formula	symmetry	system	theory	remark	mean electron effective mass [m_e]
AgSc2AlO5	P3m1	-	LDA+U	-	0.59
In4GeP2Te	#121	-	hybrid DFT (HSE06)	-	0.05
Ga6Al2Se5S3	#156	-	vdW-DF	-	0.69
C4H12Br4FeAs	F-43m	-	rVV10	-	8.38
Mg3Zn3S5Se	#1	+2.4% strain along the [100] axis, no transverse cell relaxation	DFT (r2SCAN)	-	0.22
W3MoS8	Imm2	at 4 GPa	r2SCAN+rVV10	doubtful	0.51
C8H14O4	P1	+0.5% biaxial strain in the (010) plane	rVV10	doubtful	6.29
NaNCO	#160	(0001) in-plane biaxial strain of +1.2%	DFT (LDA)	-	0.62
K2Ga2As3	#14	uniaxial strain ∥ [100]: +0.75%	DFT (r2SCAN)	-	0.19
Pb2HfTiO6	#225	-	HISS	-	0.29
InAl3P2SbAs	#8	(100) in-plane biaxial strain of +1%	DFT (PBEsol)	-	0.13
Ag3P11	#8	(001) in-plane biaxial strain of -3%	mTASK	-	0.48